DFT (LDA) predicts that Ga6 W1 Zr1 (C2/m) has a density of states within about 0.4 eV of the Fermi level of 0.348 states/eV per atom. DFT-PBEsol predicts that Al1 As1 Ga1 In1 Sb2 (C222) has a density of states within about 0.4 eV of the Fermi level of 0.378 states/eV per atom. DFT-PBEsol predicts that Hf2 N5 Ti1 Zr2 (C2/m) has a density of states within about 0.4 eV of the Fermi level of 0.359 states/eV per atom. vdW-DF-cx gives substitutional arsenic on the selenium site (As_{Se}) (site 4 of 4) in S1 Se2 Te1 Zr2 (P3m1) (1 in 12) (remark: doubtful) a density of states within about 0.4 eV of the Fermi level of 0.463 states/eV per atom. DFT (LDA) predicts that Be substituting for Cu in MgCuAs (P4/nmm) (1 in 8) has a density of states within about 0.4 eV of the Fermi level of 0.146 states/eV per atom. DFT-PBEsol gives substitutional gallium on the silicon site (Ga_{Si}) (site 1 of 3) in Ge1 Si3 Ti2 (C222) (16.7% Ga) a density of states within about 0.4 eV of the Fermi level of 0.448 states/eV per atom. DFT-PBEsol gives a neutral bromine-site vacancy (V_{Br}) (4-fold site) in Br3 P1 Sc2 (P4/mmm) (24-atom cell) (remark: doubtful) a density of states within about 0.4 eV of the Fermi level of 0.469 states/eV per atom. DFT-PBEsol predicts that Cl substituting for C (site 2 of 3) in Ta4NbC5 (R-3m) (1 in 20) has a density of states within about 0.4 eV of the Fermi level of 0.324 states/eV per atom. DFT (LDA) predicts that Ge1 La1 Mn2 (R-3m) has a density of states within about 0.4 eV of the Fermi level of 0.923 states/eV per atom. DFT-PBEsol gives Ta substituting for Ti in TiNbSi4 (C2) (1 in 5) a density of states within about 0.4 eV of the Fermi level of 0.417 states/eV per atom. DFT-PBE predicts that N2 Ta1 W1 (Pmm2) has a density of states within about 0.4 eV of the Fermi level of 0.395 states/eV per atom. DFT (LDA) predicts that Si6 Ta1 W2 (C2/m) has a density of states within about 0.4 eV of the Fermi level of 0.229 states/eV per atom. DFT-PBE gives hafnium at a substitutional site (Hf_{Fe}) in alpha-Fe (3.12% Hf) a density of states within about 0.4 eV of the Fermi level of 0.910 states/eV per atom, a spin polarisation near the Fermi level of 21.97 %, a net spin moment of the cell of 67.23 μB and a largest spin moment on one atom of 2.330 μB. optB88-vdW predicts that Ti2TaNbAl12 (Pmmm) has a density of states within about 0.4 eV of the Fermi level of 0.316 states/eV per atom. r2SCAN+D3(BJ) gives substitutional silver on the copper site (Ag_{Cu}) (site 1 of 3) in Au1 Cu1 Sn2 (P312) (11.1% Ag) a density of states within about 0.4 eV of the Fermi level of 0.330 states/eV per atom. PW91 predicts that substitutional platinum on the gold site (Pt_{Au}) in Au1 Li3 (Fm-3m) (1 in 8) has a density of states within about 0.4 eV of the Fermi level of 0.318 states/eV per atom. RPBE gives Nb1 Ru4 Sc2 Si4 Ta1 (Pm) a density of states within about 0.4 eV of the Fermi level of 0.550 states/eV per atom. DFT-PBEsol predicts that the neutral oxygen interstitial (Oᵢ) in C2 Ge2 Si3 Sn1 (R3m) (32-atom cell) has a density of states within about 0.4 eV of the Fermi level of 0.111 states/eV per atom. LAK gives substitutional silicon on the arsenic site (Si_{As}) in As1 Ga4 N3 (P3m1) (1 in 4) a density of states within about 0.4 eV of the Fermi level of 0.068 states/eV per atom. DFT-PBEsol predicts that neutral cobalt on the zinc site (Co_{Zn}) (site 1 of 3) in γ-Co₂Zn₁₁ (26-atom cell) has a density of states within about 0.4 eV of the Fermi level of 0.490 states/eV per atom, a spin polarisation near the Fermi level of -19.23 % and a largest spin moment on one atom of 0.906 μB. PBE+D3(BJ) gives neutral rhenium on the molybdenum site (Re_{Mo}) (site 1 of 3) in Mo3 Re1 S8 (Pmm2) (24-atom cell) a density of states within about 0.4 eV of the Fermi level of 0.228 states/eV per atom. DFT-r2SCAN gives a neutral Pd-on-Au antisite in Pd2Au (Immm) (27-atom cell) (remark: doubtful) a density of states within about 0.4 eV of the Fermi level of 1.032 states/eV per atom. DFT-PBEsol predicts that a neutral carbon self-interstitial (Cᵢ) in C3 La2 (I-43d) (40-atom cell) has a density of states within about 0.4 eV of the Fermi level of 0.508 states/eV per atom. DFT-PBE gives neutral titanium on the tantalum site (Ti_{Ta}) in Ag1 Al3 Ta1 Ti1 (Amm2) (36-atom cell) a density of states within about 0.4 eV of the Fermi level of 0.529 states/eV per atom. DFT-PBEsol gives CaFeOS (P63mc) (remark: not the ground state) a density of states within about 0.4 eV of the Fermi level of 0.606 states/eV per atom, a spin polarisation near the Fermi level of -75.86 % and a largest spin moment on one atom of 2.895 μB. vdW-DF2 predicts that substitutional mercury on the gallium site (Hg_{Ga}) in Ga1 Li2 (Cmcm) (1 in 12) has a density of states within about 0.4 eV of the Fermi level of 0.266 states/eV per atom. DFT-PBE predicts that γ-TiAl (P4/mmm) has a density of states within about 0.4 eV of the Fermi level of 0.870 states/eV per atom. DFT-PBEsol predicts that substitutional manganese on the tantalum site (Mn_{Ta}) in C2 Nb1 Ta1 (R-3m) (1 in 7) has a density of states within about 0.4 eV of the Fermi level of 0.378 states/eV per atom, a spin polarisation near the Fermi level of 2.05 %, a net spin moment of the cell of 2.458 μB and a largest spin moment on one atom of 2.166 μB. rev-vdW-DF2 gives MoAl12 (Im-3) a density of states within about 0.4 eV of the Fermi level of 0.319 states/eV per atom. rSCAN gives Sc1 Zr1 (P3m1) a density of states within about 0.4 eV of the Fermi level of 1.280 states/eV per atom. DFT (LDA) predicts that Ca2 Nb1 O6 Ti1 (P4/mmm) has a density of states within about 0.4 eV of the Fermi level of 0.194 states/eV per atom. DFT-r2SCAN predicts that YScB4 (Immm) has a density of states within about 0.4 eV of the Fermi level of 0.282 states/eV per atom.